Computed values

At the r2SCAN meta-GGA level, an O atom (bonded to 3 In and 1 Zn; 2.95 Å from the defect) at an O vacancy holding one H (charge -1; as H on metal; the missing O was bonded to 2 In, 1 Ga and 1 Zn; nearest metals Zn at 2.0 Å, Ga at 2.1 Å, In at 2.3 Å, In at 2.5 Å and In at 3.2 Å) in amorphous oxide with a metal composition of In:Ga:Zn = 3:1:1 (remark: not checked against measurements; a learned potential made the glass; it may ionize in a larger cell; metals trap two of the electrons, and in HSE06 such forms are almost never as stable as charge +1; without the cell's charged background, about 0.2 eV higher per unit of positive charge; with the core hole its sign may differ) shows an initial-state O 1s binding energy relative to the average for oxygen in the defect-free film of -0.18 eV and a defect-induced initial-state shift in the O 1s binding energy of the same atom of -0.14 eV. At the r2SCAN meta-GGA level, an O atom (bonded to 2 Ga and 1 Zn; 2.89 Å from the defect) at interstitial H (charge -1; as H on metal; nearest metals Ga at 1.5 Å, Ga at 2.7 Å, Ga at 2.8 Å, Ga at 3.2 Å and Zn at 3.4 Å) in amorphous Ga-Zn oxide (Ga:Zn = 5:1) (remark: not checked against measurements; a learned potential made the glass; usually not the lowest form at this charge; without the cell's charged background, about 0.2 eV higher per unit of positive charge; with the core hole its sign may differ) shows an initial-state O 1s binding energy relative to the average for oxygen in the defect-free film of 0.07 eV and a defect-induced initial-state shift in the O 1s binding energy of the same atom of 0.07 eV.